DFT results

Within r2SCAN ΔSCF, a Ga atom (with a share of the trapped electrons; neighbours O at 1.88, 1.89 and 1.93 Å; nearest metal Zn at 2.51 Å; 1.76 Å from the defect) at an O vacancy (charge 0; the missing O was bonded to 2 In and 1 Ga; nearest metals Zn at 1.5 Å, Ga at 1.8 Å, In at 2.2 Å, In at 2.4 Å and In at 3.7 Å) in amorphous In-Ga-Zn oxide (In:Ga:Zn = 1:2:1) (remark: not checked against measurements; a learned potential made the glass) is found to have a gallium 2p core-level binding energy minus its mean value in the film without defects of -0.24 eV. Within LAK ΔSCF on r2SCAN geometries, a Ga atom (neighbours O at 1.90, 1.90, 1.95, 1.95 and 1.96 Å; nearest metal Ga at 2.97 Å; 3.22 Å from the defect) at interstitial H (charge +1; as a hydroxyl; nearest metals Ga at 2.5 Å, Ga at 2.5 Å, Ga at 2.7 Å, Ga at 2.9 Å and Ga at 3.1 Å) in amorphous Ga2O3 (a-Ga2O3) (remark: not checked against measurements; a learned potential made the glass; without the cell's charged background, about 0.2 eV higher per unit of positive charge) is found to have a gallium 2p core-level binding energy minus its mean value in the film without defects of 0.25 eV. Within HSE06 ΔSCF on r2SCAN geometries, a Ga atom (with a share of the trapped electrons; neighbours O at 1.86, 1.89 and 1.95 Å; nearest metal Ga at 2.58 Å; 1.44 Å from the defect) at an O vacancy with one H 2.1 Å away (charge -1; as H on metal; the missing O was bonded to 2 Ga and 1 Zn; the metals nearest to the vacant site are Ga at 1.4 Å, Ga at 1.4 Å, Zn at 1.9 Å, Ga at 3.8 Å and In at 3.8 Å) in a-InGaZnO4 at a low density of 5.24 g/cm³ (remark: not checked against measurements; a learned potential made the glass; metals trap two of the electrons, and in HSE06 such forms are almost never as stable as charge +1; without the cell's charged background, about 0.2 eV higher per unit of positive charge) is found to have a gallium 2p core-level binding energy minus its mean value in the film without defects of -0.44 eV. Within r2SCAN ΔSCF, a Ga atom (with a share of the trapped electrons; neighbours O at 1.86, 1.90 and 1.91 Å; nearest metal In at 2.70 Å; 1.71 Å from the defect) at an O vacancy with one H 2.9 Å away (charge -1; as H on metal; the missing O was bonded to 2 In, 1 Ga and 1 Zn; the metals nearest to the vacant site are In at 1.4 Å, Ga at 1.7 Å, In at 2.5 Å, Zn at 2.5 Å and In at 3.6 Å) in amorphous In-Ga-Zn oxide (In:Ga:Zn = 3:1:1) (remark: not checked against measurements; a learned potential made the glass; metals trap two of the electrons, and in HSE06 such forms are almost never as stable as charge +1; without the cell's charged background, about 0.2 eV higher per unit of positive charge) is found to have a gallium 2p core-level binding energy minus its mean value in the film without defects of -0.54 eV. Within r2SCAN ΔSCF, a Ga atom (neighbours O at 1.80, 1.86 and 1.94 Å; H at 1.55 Å; nearest metal Ga at 2.84 Å; 1.55 Å from the defect) at interstitial H (charge -1; as H on metal; nearest metals Ga at 1.5 Å, Zn at 2.1 Å, Ga at 2.5 Å, Ga at 2.8 Å and Ga at 2.9 Å) in a-GaZnO (Ga:Zn = 5:1) (remark: not checked against measurements; a learned potential made the glass; usually not the lowest form at this charge; without the cell's charged background, about 0.2 eV higher per unit of positive charge) is found to have a gallium 2p core-level binding energy minus its mean value in the film without defects of -0.35 eV. Within HSE06 ΔSCF on r2SCAN geometries, a Ga atom (with a share of the trapped electrons; neighbours O at 1.90 and 1.90 Å; nearest metal Zn at 2.55 Å; 2.42 Å from the defect) at an O vacancy holding one H (charge -1; as H on metal; the missing O was bonded to 2 In and 1 Ga; nearest metals In at 1.9 Å, In at 2.1 Å, Ga at 2.4 Å, Ga at 3.3 Å and Ga at 3.4 Å) in amorphous InGaZnO_x (In/Ga/Zn molar ratio 3/2/1) (remark: not checked against measurements; a learned potential made the glass; it may ionize in a larger cell; metals trap two of the electrons, and in HSE06 such forms are almost never as stable as charge +1; without the cell's charged background, about 0.2 eV higher per unit of positive charge) is found to have a gallium 2p core-level binding energy minus its mean value in the film without defects of -0.44 eV. A Ga atom (bonded to 4 N at 1.91 to 1.94 Å; 1.9 Å from the defect's centre; 1.5 Å into the Al0.25Ga0.75N from the interface at the N face (000-1) of Al0.25Ga0.75N) at an N dangling bond (backed by three Ga) (charge 0; spin moment 1 μB; 1.0 Å into the Al0.25Ga0.75N from the interface at the N face (000-1) of Al0.25Ga0.75N) in a stack of polar-oriented Al0.25Ga0.75N with Si3N4 overlayers was studied in HSE06 ΔSCF (remark: atoms' shifts narrowly missed their lab check; one small model of the interface; the mean of any spin-split line), where its Ga 2p CLS vs. the same atom with the defect absent equals -0.11 eV. A Ga atom (neighbours O at 1.81, 1.82, 1.84 and 1.92 Å; nearest metal Ga at 2.91 Å; 2.51 Å from the defect) at interstitial H (charge +1; as a hydroxyl; nearest metals Ga at 2.5 Å, In at 2.6 Å, Ga at 2.7 Å, Ga at 2.8 Å and In at 3.2 Å) in a-InGaO (In:Ga = 1:2) was studied in LAK ΔSCF on r2SCAN geometries (remark: not checked against measurements; a learned potential made the glass; without the cell's charged background, about 0.2 eV higher per unit of positive charge), where its gallium 2p core-level binding energy minus its mean value in the film without defects equals 0.37 eV.